DFT results

formula; symmetry; method; refractive index at long wavelengths; electronic permittivity; refractive index at 589 nm; birefringence at long wavelengths; birefringence at 589 nm; Abbe number
Na3Ca2UO6; C2/m; r2SCAN+U shifted to the HSE06 gap; 1.81; 3.27; 1.84; 0.073; 0.078; 38